- dehydrated a-SiO2 (strained, exposed Si sites, 1.4 free OH nm⁻²), C atom (bonded to 3 H and C; one of 3 alike) of intact adsorbed tBuCOOH, surface coverage 0.69 nm⁻²: r²SCAN ΔSCF on r²SCAN+rVV10 geometries (remark: not checked against measurements; one small patch, and a learned potential made the glass; the surface is metastable, as it has a lower form; at best metastable, as a reacted form is lower) core-level C 1s binding-energy shift (relative to C bonded to 3 H and C in gaseous tBuCOOH) 0.52 eV, initial-state part of the C 1s shift (relative to C bonded to 3 H and C in gaseous tBuCOOH) 1.03 eV, final-state (screening) part of the C 1s shift (relative to C bonded to 3 H and C in gaseous tBuCOOH) -0.51 eV
- the third intermediate in the aqueous cleavage of the Si-O bond of Si(OSiH3)2(NH2)-OSiH3 (a cluster model of silicon oxynitride) by HF with H3O⁺, 3 further explicit waters, etchant at 1 mol/L, its parts already together, associative path; at this point: adduct: B3LYP-D4/C-PCM r(Si–O_leaving) 1.904 Å, length of the new Si-F bond 1.679 Å, entering group–reaction centre–leaving group bond angle 85 deg
- bare W(110), methoxo(methyl)bis(methylcyclopentadienyl)hafnium adsorbed on a full inhibitor layer of bis(dimethylamino)dimethylsilane (bound by SiMe2(NMe2)2 → SiC4H12N* + C2H6N*; 1.3 per nm²), 1.48 nm² cell: rev-vdW-DF2//r²SCAN+rVV10 (remark: not checked against measurements) molecular adsorption energy (negative if bound) -0.67 eV
- otherwise bare Si(001)-2×1 with a single-atomic-layer Ge termination, reaction GaCH3* → Ga* + CH3* (decomposition of an adsorbed fragment; the group's CH3 moves to a surface Ge atom that is two bonds from its site) bridging the two atoms of one dimer (Ge and Ge), surface supercell of 2.36 nm²: RPBE//r²SCAN+rVV10 (remark: not checked against measurements; the initial surface has a lower form; the surface rearranged as it relaxed) E_rxn -0.77 eV